1. Cs2SnCl6 (111) grown on SnS2 (0001): r2SCAN+rVV10 W_sep 0.237 J m-2, shortest nearest-neighbor distance across the interface 3.72 Å, interfacial dipole energy -0.192 eV
2. Sc5Si3 (0001) grown on NiSi2 (111), coincidence cell 2: r2SCAN+rVV10 W_sep 2.50 J m-2, shortest nearest-neighbor distance across the interface 2.39 Å, V_CPD -2.19 eV
3. GeSe (001) grown on SiGe (110): r2SCAN+rVV10 W_sep 1.18 J m-2, shortest nearest-neighbor distance across the interface 2.34 Å, interfacial dipole energy -0.583 eV
4. CaCd2Sb2 (0001) grown on CdTe (111)B: r2SCAN+rVV10 W_sep 0.804 J m-2, shortest nearest-neighbor distance across the interface 2.72 Å, interfacial dipole energy 0.112 eV